Simulation summary

At the transition-state theory on r2SCAN+rVV10 level, one He atom in reduced-density amorphous SiO2 (at one supercell's bottleneck, ringed by 8 Si and 8 O atoms and centred 2.31 Å from the nearest atom of the empty host, with a closest He–O contact of 2.44 Å) (remark: not checked against measurements; the glass is a bond-switching model; may be far too high, as there is hardly a barrier; uncertain by an order of magnitude or more; a real film may be far more permeable) shows a log_10 of the 25 °C dilute-gas permeability through that cell, expressed in mol s⁻¹ m⁻¹ Pa⁻¹ of -15.1, a log_10 of the 200 °C dilute-gas permeability through that cell, expressed in mol s⁻¹ m⁻¹ Pa⁻¹ of -14.3, a log_10 of the 400 °C dilute-gas permeability through that cell, expressed in mol s⁻¹ m⁻¹ Pa⁻¹ of -13.8 and a log_10 of the 900 °C dilute-gas permeability through that cell, expressed in mol s⁻¹ m⁻¹ Pa⁻¹ of -13.3.
At the transition-state theory on r2SCAN+rVV10 level, one HF molecule in silicon oxycarbide (amorphous, 9 at% C, 0 at% H, model formula Si42C10O64) (at one cell's limiting aperture, a ring window of 13 Si, 1 C and 12 O atoms, centered 2.87 Å from the closest atom of the undeformed glass, nearest contact H–O 2.29 Å) (remark: not checked against measurements; the glass is a bond-switching model; for the intact gas, which may also react with the glass; a lower path may be missing; uncertain by an order of magnitude or more; a real film may be far more permeable) shows a log_10 of the 200 °C dilute-gas permeability through that cell, expressed in mol s⁻¹ m⁻¹ Pa⁻¹ of -11.1, a log_10 of the 400 °C dilute-gas permeability through that cell, expressed in mol s⁻¹ m⁻¹ Pa⁻¹ of -11.8 and a log_10 of the 900 °C dilute-gas permeability through that cell, expressed in mol s⁻¹ m⁻¹ Pa⁻¹ of -12.3.
According to transition-state theory on r2SCAN+rVV10, one Ar atom in non-crystalline SiOCN with 11 atom % H (represented by Si40O40N18C10H14) (bottleneck ring of one model cell (8 Si, 1 C, 2 N, 5 O), center-to-nearest-atom distance 2.12 Å in the undisturbed glass, minimum contact distance 2.34 Å (Ar···H)) (remark: not checked against measurements; the glass is a bond-switching model; uncertain by an order of magnitude or more; a real film may be far more permeable) has a log_10 of the 200 °C dilute-gas permeability through that cell, expressed in mol s⁻¹ m⁻¹ Pa⁻¹ of -19.4 and a log_10 of the 400 °C dilute-gas permeability through that cell, expressed in mol s⁻¹ m⁻¹ Pa⁻¹ of -17.8.
According to transition-state theory on PBE0-D3(BJ) on r2SCAN+rVV10 geometries, one NH3 molecule in OSG (SiCOH) with two methyl groups per three Si atoms (modeled as Si27C18O45H54) (remark: not checked against measurements; the glass is a bond-switching model; uncertain by an order of magnitude or more; a real film may be far more permeable; in some cells a lower path may be missing, or what the saddle joins is unconfirmed, or the barrier is only a lower bound for its path, or the top is approximate, as no saddle converged) has a log10 permeability in mol/(m s Pa) at 25 °C (dilute-gas limit, median of 5 cells) of -15.9, a log10 permeability in mol/(m s Pa) at 200 °C (dilute-gas limit, median of 5 cells) of -15.5 and a log10 permeability in mol/(m s Pa) at 400 °C (dilute-gas limit, median of 5 cells) of -15.3.